Simulation summary

[HSEsol] Lu2Cu2S5 [P42/m], on the lattice of La2Cu2S5: density of electronic states g(E) within roughly 0.4 eV on either side of the Fermi level = 0.256 states/eV per atom